First-principles data

Calculations on lead metastannate [C2/m] (at 6 GPa) with r2SCAN yield a density ρ of 8.688 g/cc, a mean NN distance of 2.078 Å and a smallest separation between any lead atom and another atom of 2.241 Å. Experimentally, PbSnO3 (phase not stated) at ambient pressure has a density of 8.1 g/cm³.

With rev-vdW-DF2, we obtain for TaPtS2Te2 [P2/m] a density ρ of 8.324 g/cc, a mean NN distance of 2.554 Å, an a-axis lattice constant of 6.110 Å, a b-axis lattice constant of 3.472 Å, a unit cell dimension c of 6.802 Å and a lattice angle β of the conventional cell of 106.0 degrees.

With PBEsol, we obtain for Ru2Pd8Ga [C2/m] a density ρ of 11.91 g/cc, a mean NN distance of 2.652 Å, an a-axis lattice constant of 13.93 Å, a b-axis lattice constant of 3.830 Å, a unit cell dimension c of 6.057 Å and a lattice angle β of the conventional cell of 104.2 degrees.

With r2SCAN, we obtain for intermetallic Sr2Au6In [Fm-3m] a density ρ of 11.35 g/cc, a mean NN distance of 2.865 Å, an a-axis lattice constant of 9.514 Å and a ⟨d_NN⟩ (In site, 6-fold coordination) of 2.718 Å.

Calculations on cadmium telluride [P-3m1] with rev-vdW-DF2 (remark: doubtful) yield a density ρ of 5.905 g/cc and a unit cell dimension c of 7.280 Å. In experiments on CdTe (F-43m), the density is 5.85 g/cm³ (polycrystal, hot-pressed).

With PBEsol, we obtain for intermetallic ZrPd2Co [P4/mmm] a density ρ of 10.30 g/cc, a mean NN distance of 2.723 Å, an a-axis lattice constant of 3.851 Å, a unit cell dimension c of 3.948 Å and a ⟨d_NN⟩ (Zr site, 12-fold coordination) of 2.746 Å.

Calculations on bismuth titanium fluoride (BiTiF6) [R-3] with r2SCAN yield a density ρ of 4.976 g/cc, a mean NN distance of 2.013 Å, an a-axis lattice constant of 5.343 Å, a unit cell dimension c of 15.02 Å and a ⟨d_NN⟩ (Ti site, 6-fold coordination) of 1.975 Å.

Calculations on platinum molybdenum oxide (PtMoO4) [P2/c] with r2SCAN yield a density ρ of 8.767 g/cc, a mean NN distance of 1.939 Å, an a-axis lattice constant of 4.607 Å, a b-axis lattice constant of 5.752 Å, a unit cell dimension c of 5.078 Å and a lattice angle β of the conventional cell of 91.24 degrees.